{"compound": "thallium lanthanum cadmium selenide TlLaCdSe₃", "space_group": "Cmcm", "method": "r²SCAN+rVV10", "V/N [Å³/atom]": 29.7}
{"compound": "magnesium palladium telluride Mg₂Pd₆Te", "space_group": "P-62m", "method": "r²SCAN", "second-order elastic constant C11 [GPa]": 187, "second-order elastic constant C12 [GPa]": 115, "second-order elastic constant C13 [GPa]": 97.9, "second-order elastic constant C33 [GPa]": 149, "second-order elastic constant C44 [GPa]": 38.3}
{"compound": "calcium gallium tantalum oxide CaGaTaO₅", "space_group": "C2/c", "method": "r²SCAN", "electron DOS effective mass [m_e]": 0.89, "effective density of states in the conduction band at room temperature [per cm³]": 2.1e+19, "spacing of the two lowest CBs [eV]": 0.29, "hole effective mass mp* [m_e]": 3.0, "mh* (DOS) [m_e]": 5.0, "effective density of states in the valence band at room temperature [per cm³]": 2.8e+20}
{"compound": "La₂MgPt₂Al₃ intermetallic", "space_group": "Cm", "method": "r²SCAN", "unscreened plasma energy of the conduction electrons [eV]": 3.32, "lowest principal unscreened plasma frequency [eV]": 2.76, "lowest volume plasmon energy Ep [eV]": 13.24, "quasi-static Q_LSPR (−ε1/ε2) at 633 nm": 0.16, "αs (opaque sample) [%]": 42, "fraction of daylight transmitted by a 10-nm-thick film [%]": 26}
{"compound": "ytterbium ruthenium oxide Yb₂Ru₂O₇", "space_group": "Fd-3m", "method": "HSE06", "calculated band gap [eV]": 1.47}
{"compound": "Y₄MgZn intermetallic", "space_group": "P4/mmm", "method": "r²SCAN", "compression modulus [GPa]": 47}
{"compound": "SrGe₂As₂", "space_group": "P4₂mc", "method": "r²SCAN+rVV10", "compression modulus [GPa]": 54}
{"compound": "thallium copper uranium sulfide Tl₂Cu₂US₄", "space_group": "C2/m", "method": "HSE06", "calculated band gap [eV]": 1.92}
{"compound": "SmPdTl intermetallic", "space_group": "P-62m", "method": "r²SCAN", "colour parameter L*": 77, "redness (a*)": 3, "b* (CIELAB color)": 3, "CIELAB chroma": 5}
{"compound": "yttrium nickel copper germanide Y₂NiCu₃Ge₄", "space_group": "P-4m2", "method": "r²SCAN", "Y 4d partial density of states at the Fermi level per eV per Y atom": 0.52, "Ni 3d partial density of states at the Fermi level per eV per Ni atom": 0.68, "Cu 3d partial density of states at the Fermi level per eV per Cu atom": 0.12, "Ge 4s partial density of states at the Fermi level per eV per Ge atom": 0.056, "Ge 4p partial density of states at the Fermi level per eV per Ge atom": 0.31}
{"compound": "thallium magnesium vanadium bromide TlMgVBr₆", "space_group": "C2", "method": "r²SCAN+U+rVV10", "nearest-neighbour bond length d(V–Br) [Å]": 2.53, "nearest-neighbour bond length d(Mg–Br) [Å]": 2.65, "nearest-neighbour bond length d(Tl–Br) [Å]": 3.23}
{"compound": "Rb₂ReCl₄F₂", "space_group": "C2/m", "method": "HSE06", "calculated band gap [eV]": 2.94}
{"compound": "cubic antiperovskite Sr₃GeO", "space_group": "Pm-3m", "method": "r²SCAN+rVV10", "nearest-neighbour bond length d(Sr–O) [Å]": 2.51, "nearest-neighbour bond length d(Sr–Ge) [Å]": 3.55}
{"compound": "potassium lithium cobalt chloride K₂LiCoCl₆", "space_group": "P-3m1", "method": "r²SCAN+U+rVV10", "nearest-neighbour bond length d(Co–Cl) [Å]": 2.27, "nearest-neighbour bond length d(Li–Cl) [Å]": 2.46, "nearest-neighbour bond length d(K–Cl) [Å]": 3.28}
{"compound": "zirconium niobium carbide ZrNb₃C₄", "space_group": "Cmmm", "method": "r²SCAN", "intensity reflection coefficient at 450 nm [%]": 34, "intensity reflection coefficient at 550 nm [%]": 35, "intensity reflection coefficient at 633 nm [%]": 42, "intensity reflection coefficient at 650 nm [%]": 44}
{"compound": "C12H24Cl2N4NiO18Sr2", "space_group": "P-1", "method": "r²SCAN+U+rVV10", "on-site magnetic moment m_Ni [μ_B]": 1.70}